crystal; system; method; off-centre shift of lanthanum relative to the lattice site [angstrom]
β-silicon carbide; lanthanum incorporated on the carbon sublattice, charge state +3, La relaxed off-center; r²SCAN; 0.90